Calculated properties

When the point defect Heᵢ in zirconium nitride [Fm3̄m, #225] (preferred site, He with 4 N and 4 Zr as neighbors, referenced to gas-phase He) is calculated with r²SCAN+rVV10 on rescaled r²SCAN geometries (remark: not checked against measurements), the solution energy E_sol excluding zero-point energy is 3.97 eV and the ZPE-corrected solution energy (ZPE from r2SCAN) is 4.11 eV.
We ran r²SCAN on r²SCAN+rVV10 geometries on a C atom (bonded to 3 H and N; one of 4 alike) of intact adsorbed SiMe2(NMe2)2 on bare Al(111) slab (adsorbate coverage of 0.91 per nm²) (remark: the hole is probably overscreened in this small cell) and found that its final-state Bader charge of C, including the core-hole charge is -0.83 e and its Bader electrons gained by the adsorbate upon core-hole creation (overestimates the charge transfer) is 0.39.
We ran LAK on r²SCAN geometries on a Zn atom (bonded to 4 O; 3.95 Å from the defect) at interstitial H (charge -1; as H on metal; nearest metals Zn at 1.6 Å, Zn at 1.8 Å, Ga at 3.1 Å, Ga at 3.1 Å and Zn at 3.3 Å) in a-Ga-Zn-O (cation ratio Ga:Zn = 1:1) (remark: such values missed their lab check; a learned potential made the glass; usually not the lowest form at this charge) and found that its ⁶⁷Zn quadrupole coupling constant (C_Q) is 26.3 MHz.
When CH3CH2CHC adsorbed on Rh(100) is calculated with RPBE//rev-vdW-DF2 (remark: the same calculation in rev-vdW-DF2 missed its lab check), the E_form using CH₄ gas and H₂ gas as references is 3.73 eV.
We ran ωB97M-V/C-PCM//B3LYP-D4 on the aqueous cleavage of the Si-N bond of SiH(OH)2-NHSiH3 (a cluster model of silicon nitride) by HF with H3PO4 (3 further explicit waters, etchant at 1 mol/L, its parts already together, associative path) (remark: this method missed its lab check; ωB97M-V's Si-N barriers are far below those from measured etch rates) and found that its Gibbs free energy of activation ΔG‡ at 25 °C for the greatest climb from the reactants or any previously reached minimum is 47.3 kJ/mol and its base-10 logarithm of the per-bond Eyring rate in s⁻¹ at 25 °C and a pre-associated etchant concentration of 1 mol L⁻¹ is 4.5.
When a Zn atom (bonded to 4 O; 3.10 Å from the defect) at interstitial H (charge -1; as H on metal; nearest metals In at 1.9 Å, Ga at 1.9 Å, Zn at 2.6 Å, Ga at 2.8 Å and Zn at 3.1 Å) in amorphous multicomponent oxide with In, Ga and Zn cations in a mole ratio of 1:4:1 is calculated with DFT-r2SCAN (remark: not checked against measurements; a learned potential made the glass; usually not the lowest form at this charge; includes a lasting rearrangement of the glass; without the cell's charged background, about 0.2 eV higher per unit of positive charge; with the core hole its sign may differ), the initial-state chemical shift of the Zn 1s binding energy from its mean in the defect-free film is 0.06 eV and the defect-induced initial-state shift in the Zn 1s binding energy of the same atom is 0.07 eV.
We ran TASK on Zn on Hf's site near the interface of amorphous HfO2 on amorphous In3GaZn2O8 (0.9 Å into the amorphous HfO2 from interface 2, at a site bonded to 8 O) (remark: one site in one model; the glass itself may hold the carrier; includes a wider rearrangement of the stack; involves a charge at which the stack's own anions bond to each other; not converged with the cell's size; the same calculation in HSE06 missed its lab check) and found that its ε(+2/0) − E_VBM, a-In₃GaZn₂O₈ is 0.06 eV.
When substitutional Ni on the Co sublattice at the Σ5 (310)/[001] STGB in fluorite CoSi₂ (Γ = 1/0.89 atoms/nm²) is calculated with DFT-PBEsol (remark: not checked against measurements; the fracture surfaces are metastable), the ΔW_sep per solute atom (Rice-Wang), solute at the most stable site of either fracture surface, negative for embrittlement is -0.26 eV.
When an In atom (bonded to 6 O; 3.88 Å from the defect) at an O vacancy with two H 3.6 and 3.9 Å away (charge +2; as one H on metal and a hydroxyl; the missing O was bonded to 1 In and 3 Zn; the metals nearest to the vacant site are Zn at 1.7 Å, Zn at 2.2 Å, Zn at 2.2 Å, In at 2.5 Å and Zn at 3.0 Å) in amorphous multicomponent oxide with In, Ga and Zn cations in a mole ratio of 2:1:3 is calculated with DFT-r2SCAN (remark: not checked against measurements; a learned potential made the glass; without the cell's charged background, about 0.2 eV higher per unit of positive charge; with the core hole its sign may differ), the initial-state chemical shift of the In 1s binding energy from its mean in the defect-free film is 0.18 eV and the defect-induced initial-state shift in the In 1s binding energy of the same atom is -0.25 eV.
When a C atom (bonded to 3 H and Al; one of 3 alike) of intact adsorbed AlMe3 on hydroxylated anatase TiO₂(001) slab with 4.7 terminally bound OH per nm² of surface (adsorbate coverage of 0.78 per nm²) is calculated with HSE06 ΔSCF on r²SCAN+rVV10 geometries (remark: its lab check passed, but had no case like this; the real surface's full reconstruction is left out; at best metastable, as a reacted form is lower), the C 1s core ionization energy (relative to the vacuum level of the surface with no adsorbate, calibrated using one experimental peak) is 288.09 eV.
We ran G0W0@ωB97X-D3(BJ)//ωB97X-D3(BJ) on gaseous BMe2(acac) (name: (acetylacetonato)dimethylborane) (remark: not checked against measurements) and found that its BE of occupied level 25 (levels counted from the highest, degeneracies grouped) is 32.9 eV.
When the post-reactive complex in the gas-phase reaction of Rh(CH₃O)F₅ with CH₃OH to give Rh(CH₃O)₂F₄ and HF (doublet spin state) is calculated with PW6B95-D3(BJ)//ωB97X-D3(BJ) (remark: not checked against measurements; spin-contaminated; a ground state's spin is unsure), the enthalpy change from the free reactants at 298 K is -151.5 kJ/mol.
We ran DFT-HSE06 on a C dangling bond (backed by three Si, a C adatom over a second-layer C) with added Cl near the interface of SiO2 on the polar faces of 4H-SiC (in a-SiO₂ 0.4 Å from interface 1, the Si-face 4H-SiC(0001)/a-SiO₂ interface) (remark: one site in one model) and found that its total spin magnetic moment (q = 0) is 0.00 Bohr magnetons, its d_min of the Cl atom (bond to C, q = 0) is 1.712 angstrom and its IAO charge of the Cl atom, charge state 0 is 0.02 e.
When the cleavage of the Si–O bond by aqueous HF₂⁻ in the Si(OH)₂F-OSi(OH)₃ cluster model of SiO₂ (associative attack at 1 molar etchant, with 4 more water molecules included explicitly) is calculated with ωB97M-V/SMD//B3LYP-D4 (remark: this method missed its lab check; the vibrations don't confirm a saddle), the electronic energy of TS2 (Si-O bond cleavage and H transfer) relative to the separated reactants is -49.1 kJ/mol.
We ran DFT-r2SCAN on F on O's site next to Ge on Y's site in cubic Y2O3 [Ia-3] (charge -2, on the Y site with 6 O at 2.25 to 2.33 Å) (remark: such values missed their lab check, which had only other elements) and found that its Y 3d initial-state CLS (binding-energy scale, perfect-crystal reference) of one atom at a distance of 2.4 Å from the defect centre is -0.39 eV, its Y 3d binding energy shift from the defect-free crystal in the initial-state approximation, for one atom 2.7 Å from the defect centre (lower value of 2 site types at this distance) is -0.41 eV, its initial-state Y 3d core-level binding energy shift relative to the pristine crystal for an atom 2.7 Å from the defect center (higher value of 2 inequivalent site types at that distance) is -0.23 eV, its Y 3d initial-state CLS (binding-energy scale, perfect-crystal reference) of one atom at a distance of 3.6 Å from the defect centre is -0.58 eV, its Y 3d initial-state CLS (binding-energy scale, perfect-crystal reference) of one atom at a distance of 3.9 Å from the defect centre is -0.53 eV and its Y 3d binding energy shift from the defect-free crystal in the initial-state approximation, for one atom 4.5 Å from the defect centre (lower value of 2 site types at this distance) is -0.77 eV.
When the point defect Ag(Ga) in zinc-blende gallium phosphide [F4̄3m, #216] (lowest formation energy configuration for each q) is calculated with DFT-r2SCAN (remark: the spin is unsure; not checked against measurements), the minimum principal component of the elastic dipole tensor for q = 0 (positive = expansive) is -0.5 eV, the intermediate principal elastic dipole component, charge 0 (sign convention: positive = expansive) is 0.5 eV and the maximum eigenvalue of the elastic dipole tensor Pij for q = 0 (positive = expansive) is 6.9 eV.
When the ligand transfer F* + SiHCl(CH3)2 → Cl* + SiHF(CH3)2, which hands Cl to a top Ga atom (originally bonded to 5 F) on GaF₃ in the amorphous phase (lateral cell area of 1.39 nm²) is calculated with RPBE//r²SCAN+rVV10 (remark: r2SCAN+rVV10 missed its lab check on barriers; one site of one small amorphous model), the forward activation barrier starting from the adsorbed reactant is 0.42 eV, the transition state energy with respect to the separated reactants is 0.50 eV and the reverse barrier height referenced to the adsorbed products is 0.73 eV.
We ran r²SCAN+rVV10 on a loss peak (mostly the antisymmetric N-C stretch of CH2 bonded to C and N) in the infrared difference spectrum (after less before, reacting groups only, field normal to the surface, 20 cm-1 line width) of the step O-SiH2(NEt2)* + H2O → O-SiH2(OH)* + HNEt2 (earlier: SiH2(NEt2)2 binds at O-H and loses NEt2 as HNEt2) on a-InGaZnO₄ surface at a coverage of 6.9 OH/nm² (lateral cell size 1.2 nm²) (remark: such values missed their lab check in r2SCAN+rVV10; one small patch, and a learned potential made the glass; the product may have lower forms) and found that its harmonic wavenumber is 1178 cm-1.
We ran r²SCAN on r²SCAN+rVV10 geometries on a surface O atom (bonded to Hf, and to P of the adsorbate; 0.1 Å above the adsorbate-free surface's top heavy atom) beside reacted PCl3 (split into Cl2P (on Hf and O) and Cl (on Hf)) on hydroxylated monoclinic HfO₂(1̄11) surface (2.3 terminal OH/nm², 2.3 bridging OH/nm²) (adsorbate coverage of 0.76 per nm²) (remark: other products may be lower) and found that its initial-state Bader charge of O (no core hole) is -1.46 e and its final-state Bader charge of O, including the core-hole charge is -0.87 e.
When interstitial Ag in Dy2O3 [Ia-3] is calculated with DD-RSH-CAM (remark: the guest may have taken a host atom's site; this charge state isn't settled), the nearest-neighbour distance dNN of Ag (neighbour: O), charge -2 is 2.39 angstrom.
When TiF₄/SiCl₄/H₂ thermal ALD of Ti₅Si₃ (dosed in that order) on Si/Ti-terminated Ti₅Si₃(0001) (doses: 10 Pa for 2 s then 100 Pa for 10 s then 100 Pa for 10 s, with 5 s purges) is calculated with a mean-field microkinetic model on r²SCAN+rVV10//rev-vdW-DF2 (worse than guessing on published processes) (remark: this model missed its lab check; some by-products' volatility is assumed; no growth of Ti5Si3, with solid TiCl3 favoured; that may be false, as this functional puts deposition too far uphill; not yet steady), the net GPC (Si, 200 °C) is -0.020 atoms/nm² and the net GPC (Ti, 200 °C) is -0.034 atoms/nm².
When Y on Al's site next to interstitial O in α-Al2O3 [R-3c] (charge +1, spin 1/2, about C1 symmetry, nucleus: O with 1 O at 1.32 Å, 2 Al at 1.90 to 2.09 Å and 1 Y at 2.44 Å, 1.32 Å from the atom with the most spin) is calculated with r²SCAN on HSE06 geometries, the ¹⁷O nuclear quadrupole coupling e²Qq/h is -14.8 MHz and the spin density integrated over the atom's Voronoi cell is 0.261 electrons.
When the etch step *GeCl2 + HCl(g) → *GeCl2-Cl + H (on 1 O) (HCl splitting its H-Cl bond; once the site has reacted with 2 HCl) on clean rutile-type GeO₂(110) (periodic slab with a lateral area of 1.07 nm²) is calculated with r²SCAN+rVV10 (remark: other bonds change too; sensitive to the slab's thickness), the ZPE(product) − ZPE(separated reactants) is 0.15 eV.
We ran rev-vdW-DF2 on the band of the W-C stretch of C bonded to O, two Ru and W (mixed with the W-C stretch of C bonded to O and W; one mode per cell) at the reacting site after the step W(CO)5* → W(CO)4* + CO* (earlier: W(CO)6 dissociates at its bond to CO) on bare ruthenium (0001) substrate (lateral cell size 1.0 nm²) (remark: such values missed their lab check in r2SCAN+rVV10; the product may have lower forms) and found that its harmonic wavenumber is 438 cm-1.
We ran DFT-HSE06 on the point defect Mn(Ti) in tetragonal strontium titanate [I4/mcm, #140] (charge 0, spin 3/2, about C1 symmetry, nucleus: O with 1 Ti at 1.91 Å, 1 Mn at 1.96 Å and 3 Sr at 2.68 to 2.77 Å, 1.96 Å from the atom with the most spin) (remark: some of the distortion may be the host's own; its structure isn't quite that of the measured centre) and found that its Fermi contact hyperfine coupling a_iso of ¹⁷O is 0.76 MHz, its ¹⁷O anisotropic HFCC A_aniso (A∥ = A_iso + 2A_aniso) is 1.81 MHz, its ¹⁷O nuclear quadrupole coupling e²Qq/h is -3.60 MHz, its EFG asymmetry (Vxx − Vyy)/Vzz is 0.01, its spin density integrated over the atom's Voronoi cell is 0.005 electrons and its net s-electron spin within the atom's projector augmented-wave sphere is -0.001 electrons.
We ran DFT-HSE06 on a Si dangling bond with three Si back-bonds in the near-interface region of Si(001) covered by HfO₂ (0.7 Å into the Si from interface 2, the lower (001) face of Si against HfO2, total charge 0, reaction: Si-H → bare Si + H on a nearby anion) (remark: one path at one site in one model; this method missed its lab check) and found that its Ea,fwd is 1.25 eV.
We ran PBEsol on rescaled r²SCAN geometries on Ar bound to the Sc vacancy in ScAl intermetallic [Pm3̄m, #221] (remark: not checked against measurements) and found that its log₁₀ cv for 50% Ar trapping at 100 °C (cv in vacancies per host atom) is -47.9, its log₁₀ cv for 50% Ar trapping at 400 °C (cv in vacancies per host atom) is -26.7 and its log₁₀ cv for 50% Ar trapping at 800 °C (cv in vacancies per host atom) is -16.9.
We ran DFT-r2SCAN on a Zn atom (bonded to 4 O at 1.90 to 2.09 Å) (the lower in coupling of 2 such) in a-Ga-Zn-O (cation ratio Ga:Zn = 1:5) (non-defective cell, melt-quench realization 5) (remark: such values missed their lab check; a learned potential made the glass) and found that its ⁶⁷Zn quadrupole coupling constant (C_Q) is -26.1 MHz and its electric-field-gradient (EFG) asymmetry η is 0.47.
When the point defect Mn(Si) in sinoite (disilicon dinitride oxide) (charge +1, spin 1, about C1 symmetry, nucleus: Si with 1 O at 1.61 Å and 3 N at 1.71 to 1.76 Å, 3.0 Å from the atom with the most spin, mean of 2 alike) is calculated with PBEsol on HSE06 geometries, the spin density integrated over the atom's Voronoi cell is 0.011 electrons.
When the etch step (*O)3SiF + HF(g) + NH3(g) → (*O)2SiF2 + *OH + NH3(g) (HF breaking the Si-O back bond, with NH3 as the proton's relay) on a-SiO₂ with a free-OH surface coverage of 1.4 groups/nm² (Si site, starting coordination 1 F (1.58 Å) + 3 O (1.63, 1.63, 1.65 Å), rupture of the 1.65 Å bond, lateral cell area 1.45 nm²) is calculated with HSE06-D3(BJ)//r²SCAN+rVV10 (remark: one patch of a glass that a learned potential made; one site of one small amorphous model; the saddle covers only a later part of the step; the surface is metastable, as it has a lower form), the theoretical thin-slab bandgap (transition state, surface states included) is 6.71 eV.
We ran DFT-HSE06 on Al on Si's site next to Mg on Si's site in 4H-SiC [P63mc] (4H polytype, charge -1, spin 1, on the hexagonal site of Si and the quasi-cubic site of Si, about Cs symmetry, nucleus: C with 2 Si at 1.82 to 1.83 Å, 1 Al at 1.96 Å and 1 Mg at 2.13 Å, with the most spin) and found that its ¹³C Fermi contact term a is 21.2 MHz, its anisotropic ¹³C HFC A_aniso (A∥ = A_iso + 2A_aniso) is 26.3 MHz, its spin density integrated over the atom's Voronoi cell is 0.584 electrons, its net s-electron spin within the atom's projector augmented-wave sphere is 0.016 electrons and its p-projected spin magnetization within the atom's PAW sphere is 0.310 electrons.
When gaseous InCl(NMe2)2 (name: chlorobis(dimethylamido)indium) is calculated with G0W0@ωB97X-D3(BJ)//ωB97X-D3(BJ), the BE of occupied level 1 (levels counted from the highest, degeneracies grouped) is 8.1 eV.